wurtzite AlN (P63mc), Mn on Al's site, charge 0, spin 2, about C3v symmetry, nucleus: Al with 4 N at 1.86 to 1.90 Å, 3.13 Å from the atom with the most spin, mean of 6 alike / HSE / quadrupole coupling constant C_Q(²⁷Al): 2.35 MHz / η_Q: 0.79 / site spin magnetisation (Voronoi-cell integration): 0.011 electrons / spin-up minus spin-down s occupation in the atom's PAW sphere: 0.002 electrons / PAW-sphere p spin population of the atom: 0.003 electrons / d-orbital spin population in the atom's PAW sphere: 0.003 electrons
α-Al2O3 (R-3c), Ag on Al's site, charge 0, spin 1, about C3 symmetry, nucleus: Al with 6 O at 1.85 to 1.97 Å, 2.84 Å from the atom with the most spin, mean of 3 alike / HSE / quadrupole coupling constant C_Q(²⁷Al): -1.91 MHz / η_Q: 0.41 / site spin magnetisation (Voronoi-cell integration): -0.004 electrons / spin-up minus spin-down s occupation in the atom's PAW sphere: -0.001 electrons / PAW-sphere p spin population of the atom: -0.002 electrons / d-orbital spin population in the atom's PAW sphere: -0.001 electrons